Simulation summary

Calculations on triclinic Nb$_6$C [P$\bar{1}$, #2] with r2SCAN yield a density of 8.17 g/cm³, an energy above competing phases of 85 meV/atom, a cohesive energy of 6.77 eV/atom and a states at Fermi level of 0.86 per eV per atom. Calculations on monoclinic Co$_3$Ag$_3$Sb$_4$ [P2$_1$/m, #11] with r²SCAN+rVV10 yield a density of 9.09 g/cm³, an energy above competing phases of 97 meV/atom, a cohesive energy of 3.55 eV/atom and a states at Fermi level of 0.44 per eV per atom. With r2SCAN, we obtain for hexagonal LuZrMnB$_6$ [P6mm, #183] a density of 7.35 g/cm³, an energy above competing phases of 105 meV/atom, a cohesive energy of 6.31 eV/atom and a states at Fermi level of 0.19 per eV per atom. With r²SCAN+U, we obtain for triclinic CoMnBO$_5$ [P$\bar{1}$, #2] a density of 5.05 g/cm³ and an energy above competing phases of 99 meV/atom. Calculations on cubic Sc$_2$ZrRu [Fm$\bar{3}$m, #225] with r2SCAN yield a density of 6.06 g/cm³, a cohesive energy of 5.03 eV/atom and a states at Fermi level of 1.384 per eV per atom. Calculations on monoclinic Cu$_3$AlO$_6$ [C2/m, #12] with r2SCAN yield a density of 5.37 g/cm³, an energy above competing phases of 59 meV/atom, a cohesive energy of 4.47 eV/atom and a states at Fermi level of 0.09 per eV per atom. With r²SCAN+U, we obtain for tetragonal SrCuFeO3 [P4/nmm] a density of 5.38 g/cm³. With r2SCAN, we obtain for Ti6CO2 [P-31m] a density of 4.94 g/cm³, an energy above competing phases of 53 meV/atom, a cohesive energy of 6.14 eV/atom and a states at Fermi level of 0.78 per eV per atom. Calculations on orthorhombic RhSi$_3$ [Cmce, #64] with r2SCAN yield a density of 5.13 g/cm³, a cohesive energy of 5.10 eV/atom and a states at Fermi level of 0.306 per eV per atom. With r2SCAN, we obtain for Ba2La2NiAs4 [P21/c] a density of 5.67 g/cm³, an energy above competing phases of 86 meV/atom, a cohesive energy of 4.44 eV/atom and a states at Fermi level of 0.19 per eV per atom. Calculations on cubic CuV$_2$Se$_4$ [Fd$\bar{3}$m, #227] with r²SCAN+rVV10 yield a density of 5.76 g/cm³, an energy above competing phases of 47 meV/atom, a cohesive energy of 4.32 eV/atom and a states at Fermi level of 0.46 per eV per atom. Calculations on orthorhombic Ta$_2$Ir$_5$Si [Cmc2$_1$, #36] with r2SCAN yield a density of 18.76 g/cm³, an energy above competing phases of 98 meV/atom, a cohesive energy of 7.71 eV/atom and a states at Fermi level of 0.30 per eV per atom. Calculations on monoclinic As$_2$Se$_3$ (arsenic triselenide) [C2/m, #12] with r²SCAN+D4 yield a density of 5.27 g/cm³ and an energy above competing phases of 19 meV/atom. Experimentally, As2Se3 (amorphous, glass) has a density of 4.64 g/cm³. Calculations on Mo4Ni3Si5 [Amm2] with r2SCAN yield a density of 7.87 g/cm³, an energy above competing phases of 106 meV/atom, a cohesive energy of 5.38 eV/atom and a states at Fermi level of 0.46 per eV per atom. Calculations on tetragonal Cr$_2$Ga$_3$Si [P4mm, #99] with r2SCAN yield a density of 6.41 g/cm³, an energy above competing phases of 76 meV/atom, a cohesive energy of 3.44 eV/atom and a states at Fermi level of 0.30 per eV per atom. Calculations on MgMo3O6 [C2] with r²SCAN+U yield a density of 5.94 g/cm³ and an energy above competing phases of 44 meV/atom.